## monoclinic Co3ScO6 in C2/m, #12
HSE06 hybrid DFT results
theoretical lowest direct bandgap: 4.16 eV

## stannite Cu2ZnGeS4 in I-42m
HSE06 hybrid DFT results
total magnetic moment per atom: 0.00 μB per atom

## orthorhombic Ca3YO4 in Cmmm, #65
r²SCAN, for the best-conducting or the mean polarisation results
photon energy at which the imaginary part of the interband dielectric function reaches 1 (highest-conductivity polarization or polarization average): 5.63 eV
lowest plasmon resonance energy (max-conductivity or avg. polarization): 2.29 eV

## hexagonal Ni2SbTe2 in P6_3/mmc, #194
r2SCAN meta-GGA results
B0: 39 GPa

## trigonal NaGa4N4H (11-20) surface in P3m1, #156
r2SCAN meta-GGA results
VBM depth below vacuum: 3.98 eV

## hexagonal TiTaN2 (10-11) surface in P6_3/mmc, #194
r2SCAN meta-GGA results
vacuum work function: 3.43 eV

## orthorhombic yttrium oxycarbonate (Y2O2(CO3)) in Cmcm, #63
r2SCAN meta-GGA results
average volume per atom: 12.1 Å³ per atom

## triclinic Ga2Al3BiSb3As in P1, #1
r2SCAN meta-GGA results
average volume per atom: 28.3 Å³ per atom